DFT-PBEsol gives trigonal Cd₃SeTe₂ (space group P3̄m1) a DOS within ~0.2 eV of EF of 0.392 states/eV per atom.